Calculations on F in an interstitial position in c-In₂O₃ (charge 0, spin 1/2, about C1 symmetry, nucleus: F with 2 In at 2.12 to 2.17 Å and 1 O at 2.26 Å, part of the defect, 2.26 Å from the atom with the most spin) with PBEsol on HSE06 geometries (remark: in a test radical the isotropic part was over 25% off the all-electron value) yield an isotropic ¹⁹F hyperfine coupling constant of 70.1 MHz and an anisotropic ¹⁹F hyperfine constant b (A∥ = a + 2b) of 197 MHz.

Calculations on the reaction O-H* + Hf(NMe2)4 → O-Hf(NMe2)3* + HNMe2 (first ligand exchange) on GaN(0001), with OH on three in four of the top Ga atoms and H2O on the rest (1.05 nm² cell) with rev-vdW-DF2//r2SCAN+rVV10 (remark: not checked against measurements; the polar slab has an unscreened field) yield an adsorption energy before reaction, E(adsorbed) − E(separated) of -0.86 eV.

Calculations on the gas-phase dissociation CHF=CH → CHFC + H (parent molecule: 2-fluorovinyl radical) with ωB97M-V//ωB97X-D3(BJ) (remark: not checked against measurements) yield a BDE(0 K) of 3.95 eV.

With PBE0-D3(BJ)/SMD//B3LYP-D4 with 12 explicit outer waters, we obtain for the aqueous half-reaction [Ir(OH)5(H2O)]⁻ + H⁺ + e⁻ ⇌ [Ir(OH)4(H2O)2]⁻ (remark: the method's mean absolute error on like measurements is 0.19 V) an E⁰ vs. standard hydrogen electrode of 0.63 V.

Calculations on isopropoxodimethylaluminium adsorbed on a full inhibitor layer of bis(dimethylamino)dimethylsilane (bound by SiMe2(NMe2)2 + H* → SiC4H12N* + C2H7N; 1.8 per nm²), less one molecule per cell, on a-Al₂O₃ (7.2 OH/nm²) (A = 1.11 nm² per cell) with rev-vdW-DF2//r2SCAN+rVV10 (remark: not checked against measurements; one patch of a glass that a learned potential made; the slab has a lower form) yield a molecular adsorption energy (negative if bound) of -2.20 eV.

With B3LYP-D4/C-PCM with 12 explicit outer waters, we obtain for aqueous [ZrF2(OH)2(H2O)2] (octahedral, singlet) an average Zr–F bond length of 2.016 angstrom, a Zr–O(H) bond length (avg.) of 2.016 angstrom, an average Zr–Ow bond distance of 2.288 angstrom, a no. of H-bonds donated to outer H₂O of 6 and a number of solute–outer water hydrogen bonds with the solute as acceptor of 3.

Calculations on the gas-phase dissociation RhH(CO)2 → Rh(CO)2 + H with r2SCAN-D4//ωB97X-D3(BJ) (remark: not checked against measurements) yield a BDE(0 K) of 2.87 eV.

Calculations on the C11b MoSi2(110) / about 5 Å of melt-quenched TiN / C11b MoSi2(110) junction (mean of 3 small samples, listed from the bottom up, close-packed rows parallel) with r2SCAN + Landauer transport (remark: this method missed its lab check on sharp joins of pure metals; a learned potential made the glass; the film has reacted with the leads; sensitive to the cell, as the crystal has few channels) yield an AR of 19.8 fΩ m².

Calculations on a substrate-free ZrO₂ film 6 cation layers thick, cut parallel to the (001) plane of the tetragonal P42/nmc crystal (indexed with a = 3.6 Å, b = 3.6 Å, c = 5.2 Å, (1×2) surface cell, unpassivated) with HSE06 on r2SCAN+rVV10 geometries (remark: not checked against measurements; the k-mesh can miss a band edge) yield a VBM depth below the mean vacuum level of the two faces of 8.33 eV, an electron affinity χ (two-surface average) of 3.32 eV and a theoretical band gap (counting any surface states) of 5.01 eV.

Calculations on the reaction Zn(CH3)* + F* + CH4(g) → Zn(CH3)2* + HF(g) at a top Zn atom (originally bonded to 5 F) on ZnF₂(110) surface (surface area of 1.65 nm² per cell) with RPBE//r2SCAN+rVV10 (remark: not checked against measurements; a state may be metastable) yield an energy change on ligand uptake of 2.60 eV.

Calculations on MoO2Cl2 adsorbed on a full inhibitor layer of ethanol (bound by EtOH + OH* → C2H5O* + H2O; 3.4 per nm²) on amorphous WO₃ surface bearing 4.1 OH groups per square nanometer, a model of the native oxide on W metal (1.46 nm² periodic slab, gas held at 10 Pa) with transition-state theory on rev-vdW-DF2//r2SCAN+rVV10 (remark: not checked against measurements; one patch of a glass that a learned potential made; with estimated vibrations) yield a log10 of the equilibrium fractional coverage by the intact molecule at 400 °C, ignoring reactions of -8.7.

With optB88-vdW//rev-vdW-DF2, we obtain for the formation of CHCHCHC* and adsorbed atomic carbon from CCHCHCHC* on rhodium (111) precovered with N at an areal density of 4.0 at./nm² (in-plane cell area 1.01 nm²) (remark: the same calculation in rev-vdW-DF2 missed its lab check on clean surfaces' barriers; the layer rearranges into a higher form than its reference, and a lower one may exist) a reverse activation barrier from the separately adsorbed products of 0.67 eV.

Calculations on polar orthorhombic (Pca21) ZrO₂ with Ca on 3.12% of the cation sites and compensating vacancies on 1.56% of the O sites ((001)-oriented film at -2% biaxial strain, single Zr₃₁CaO₆₃ special quasirandom structure) with r2SCAN+rVV10 yield a density (ρ) of 6.064 g/cc and an effective polar-mode frequency of 318 1/cm.

Calculations on HfO₂:Ce (Pca2₁, Ce on 6.25% of cation sites) (-2% biaxial strain relative to the polar phase's (001) plane, lowest-energy orientation for this phase, one Hf₃₀Ce₂O₆₄ SQS cell) with r2SCAN+rVV10 (remark: not checked against measurements) yield a total energy difference with respect to the Pca2_1 ferroelectric film of -24.4 meV per formula unit.

With ωB97M-V//ωB97X-D3(BJ), we obtain for the gas-phase dissociative electron attachment e⁻ + Hf(NMe2)(OH)2 → Hf(OH)2 + NMe2⁻ (remark: not checked against measurements) a thermochemical threshold Eth(0 K) of 3.18 eV.

With TASK on r2SCAN geometries, we obtain for indium-doped SiGe (F-43m) with a dopant concentration of 2.2×10²⁰ atoms/cm³ (0.926% of the germanium replaced) (ordered alloy, neutral dopants in a periodic supercell, undoped r2SCAN lattice parameters, without SOC) (remark: not checked against measurements) an impurity potential seen by holes 0.14 eV from EV at a crystal momentum transfer of 0.38 Å⁻¹ (rms matrix element × V_cell) of 170 eV Å³.

Calculations on an Al vacancy in Cu₂Al₃ [No. 164] with r2SCAN meta-GGA (remark: this method missed its lab check on diffusion in compounds; its lowest form is Cu vacancy plus Cu on Al's site) yield a migration barrier in the basal plane of 0.90 eV, a sum of defect formation energy and basal-plane migration barrier, stoichiometric crystal at 300 °C of 1.29 eV, an Em (⊥ c) from the lowest metastable minimum on the path of 0.80 eV, an activation energy for migration along [001] of 0.91 eV, an activation enthalpy for diffusion parallel to c, ΔHf + ΔHm, at stoichiometry and 300 °C of 1.30 eV and a migration barrier along the c axis relative to the lowest metastable state on the path of 0.82 eV.

Calculations on N on O's site in amorphous In-Ga oxide (In:Ga = 3:1) (at an O site originally bonded to Ga at 1.81 Å, Ga at 1.99 Å, In at 2.10 Å) with DD-PBE0 (remark: a learned potential made the glass; not checked against measurements, and a related check on crystals missed; a single hole may be bound too weakly; one site in one model; includes a lasting rearrangement of the glass) yield an effective electron correlation energy (U) of -0.83 eV.

With HSE06 at r2SCAN's lattice, we obtain for a Si vacancy next to O in an interstitial position in β-Si₃N₄ (charge state -3, Cs symmetry) (remark: the defect has a further local mode, which wasn't calculated) a d(O–N) at the defect of 1.318 angstrom.

Calculations on the reaction O-H* + SiMe3Cl → O-SiMe2Cl* + CH4 (first ligand exchange) on OH-terminated α-cristobalite SiO₂(101), 4.9 single SiOH/nm² (A = 1.63 nm² per surface cell) with transition-state theory on r2SCAN+rVV10 (remark: this method missed its lab check on barriers; a lower path may exist; other bonds change too) yield a log10 r (r in s⁻¹ per free site), from the gas phase at 1 Torr and 100 °C of -17.6, a log10 r (r in s⁻¹ per free site), from the gas phase at 1 Torr and 200 °C of -13.8, a log10 r (r in s⁻¹ per free site), from the gas phase at 1 Torr and 300 °C of -11.3, a log10 r (r in s⁻¹ per free site), from the gas phase at 1 Torr and 400 °C of -9.5, a log10 k (s⁻¹) for barrier crossing from the adsorbed state, 100 °C of -12.4 and a log10 k (s⁻¹) for barrier crossing from the adsorbed state, 200 °C of -7.3.

Calculations on the etch step (*Si)2(*SiF)Si• + CF4(g) → (*Si)2(*SiF)SiF + CF3(g) (the dangling bond taking F from CF4) on Si(100)-(2×1) slab fully F-capped at the dimers, one F per dimer atom (surface area of 1.18 nm² per cell) with HSE06-D3(BJ)//r2SCAN+rVV10 with a ωB97M-V cluster correction (remark: r2SCAN+rVV10 missed its lab check on barriers; semilocal DFT tends to lower or remove radicals' barriers) yield a ΔE‡ relative to the adsorbed state of 1.54 eV, a saddle-point energy relative to the separated reactants of 1.38 eV, a reverse barrier from the adsorbed products of 1.66 eV and an overall barrier height with desorption, max(Ej − Ei) for state j after state i of 1.54 eV.

Calculations on an isolated pair of neutral W and Hg atoms (lowest electronic state found, spin-unrestricted) with scalar-relativistic LDA (remark: unlike r2SCAN's) yield a number of spin-up minus spin-down electrons with the atoms 0.8 Å apart of 2 and a number of spin-up minus spin-down electrons with the atoms 2 Å apart of 4.

With rev-vdW-DF2, we obtain for Zn(N(CH3)2) adsorbed on Mo(110) a nearest surface Mo distance from adsorbate Zn of 2.66 angstrom, a nearest surface Mo distance from adsorbate N of 2.19 angstrom, an adsorbate Zn–N bond length of 2.11 angstrom and an adsorbate C–N bond length of 1.48 angstrom.

With r2SCAN on r2SCAN+rVV10 geometries, we obtain for a surface O atom (bonded to 3 Hf, and to Hf of the adsorbate; 1.1 Å below the adsorbate-free surface's top heavy atom) beside intact adsorbed HfCl4 on hydroxylated monoclinic HfO2(-111), with 2.3 terminal OH and 2.3 bridging OH per nm² (coverage 0.76 per nm²) (remark: partly dissociated, with a bond stretched by over 18%; at best metastable, as a reacted form is lower; a bond of the surface opens) a net Bader charge of the oxygen atom in the ground state of -1.37 e and an O Bader charge (core-hole state, incl. hole charge) of -0.84 e.

With transition-state theory on PBE0-D3(BJ)//ωB97M-V, we obtain for the gas-phase reaction Mo(OtBu)4 → Mo(OH)(OtBu)3 + Me2C=CH2 (remark: not checked against measurements; the functionals disagree widely; a ground state's spin is unsure; the products need a change of spin) a log10(k∞/s⁻¹) at 200 °C of -9.8, a log10(k∞/s⁻¹) at 300 °C of -5.6 and a log10(k∞/s⁻¹) at 400 °C of -2.7.

Calculations on the gas-phase dissociative ionization e⁻ + BF3(py) → BF2(py)⁺ + F + 2 e⁻ (py: pyridine) with B2GP-PLYP-D3(BJ)//ωB97X-D3(BJ) (remark: not checked against measurements) yield a thermochemical threshold Eth(0 K) of 11.68 eV.

Calculations on a substitutional Pt dopant in cubic diamond (C) (defect charge +2, concentration 1e20 cm⁻³, carrier-phonon scattering not included) with HSE06 (partly with r2SCAN force constants) + T-matrix and Boltzmann transport (remark: the same calculation in r2SCAN missed its lab check on dopants that give free carriers; from a small supercell, whose images affect the defect strongly) yield an average inverse relaxation time for phonon-defect scattering at 4 THz (force-constant change ΔK only) of 0.16 ns⁻¹, an average inverse relaxation time for phonon-defect scattering at 6 THz (force-constant change ΔK only) of 0.89 ns⁻¹, an average inverse relaxation time for phonon-defect scattering at 8 THz (force-constant change ΔK only) of 3.3 ns⁻¹, an average inverse relaxation time for phonon-defect scattering at 12 THz (force-constant change ΔK only) of 46 ns⁻¹, an average inverse relaxation time for phonon-defect scattering at 16 THz (force-constant change ΔK only) of 150 ns⁻¹ and an average inverse relaxation time for phonon-defect scattering at 24 THz (force-constant change ΔK only) of 100 ns⁻¹.

With a collision-limit estimate on r2SCAN-D4//PBE0-D3(BJ), we obtain for the gas-phase reaction GeMe2(NMe2)2 → GeMe(NMe2)2 + Me (remark: not checked against measurements) an upper bound on log10(k∞/s⁻¹) at 200 °C of -12.9, an upper bound on log10(k∞/s⁻¹) at 300 °C of -7.3 and an upper bound on log10(k∞/s⁻¹) at 400 °C of -3.4.

With harmonic transition-state theory on r2SCAN+rVV10//rev-vdW-DF2, we obtain for dissociation of adsorbed SiI₃OC(CH₃)(CHC(CH₃)(O)) into adsorbed acetylacetonate (acac) and adsorbed SiI₃ on the Ni/Si-terminated (111) surface of NiSi (acac: acetylacetonate) (remark: the same calculation in rev-vdW-DF2 missed its lab check on barriers; a lower, chelated state may have been missed; only an estimate, as no saddle converged) a lg(k_fwd/s⁻¹) at 200 °C of 5.1, a lg(k_fwd/s⁻¹) at 300 °C of 6.5 and a lg(k_fwd/s⁻¹) at 400 °C of 7.5.

With HSE06 + Boltzmann transport with a constant mean free path, we obtain for Co₂Al₉ [No. 14] (r2SCAN-relaxed structure, a < b < c) (remark: the same calculation in r2SCAN missed its lab check; so anisotropic that a polycrystal's value can lie far from the mean) an apparent charge-carrier density from the modulus of the mean Hall constant at 295 K of 1.44 ×10²² cm⁻³ and a μH/λ at 295 K (mean free path λ in nm) of 1.58 cm²/Vs.

Calculations on splitting of Rh(C₂H₄)(PF₃)₂* into Rh(PF₃)₂* + C₂H₄* on the mixed aluminum/rhodium-terminated RhAl(110) surface with RPBE//rev-vdW-DF2 (remark: this method puts whole depositions too far uphill) yield a reaction energy E_rxn, non-interacting separate adsorbates of -0.65 eV.

Calculations on wurtzite ZnO with Be on 50% of the cation sites (stress-free, one quasi-random Zn24Be24O48 cell, uniform polarization reversal through the layered hexagonal structure) with DFT (PBEsol) (remark: the same calculation in r2SCAN+rVV10 missed its lab check; real films switch at far lower fields) yield a homogeneous-switching coercive field from the path's steepest slope, forward of 31.5 MV/cm and an intrinsic coercive field for backward switching, from the steepest slope of the energy path of 31.4 MV/cm.